Simulation summary

DFT (LDA) gives tetragonal Sr₄SbTe₂Cl [I4/mmm] (remark: doubtful) an electron effective mass of 0.37 m_e. DFT-r2SCAN predicts that monoclinic Li₂In₂TeSe₃ [C2] has an electron effective mass of 0.24 m_e. DFT-PBEsol gives monoclinic Cu₂ZnGeSeS₃ [Cm] (remark: doubtful: the gap is so narrow that the bands may be inverted) an electron effective mass of 0.07 m_e. MS-PBEl gives Ag2Cu2TiSe4 [I-42m] an electron effective mass of 0.82 m_e.